r2SCAN+rVV10 predicts that stannite-type CuInS<sub>4</sub>Zn<sub>2</sub> (elements: metals) has a minimum site-exchange energy of two unlike atoms of 0.26 eV. r²SCAN predicts that Al<sub>2</sub>MoTi<sub>3</sub> in P-3m1, trigonal (elements: metals) has a minimum site-exchange energy of two unlike atoms of 0.35 eV. r²SCAN gives HfNb2C2 in R-3m (elements: metals) a minimum site-exchange energy of two unlike atoms of 0.31 eV. r²SCAN predicts that Zr2GeSi3 in Pmmn (elements: metals) has a minimum site-exchange energy of two unlike atoms of -0.07 eV. r²SCAN gives N<sub>2</sub>ScTi in R-3m, rhombohedral (elements: metals) a minimum site-exchange energy of two unlike atoms of 0.25 eV.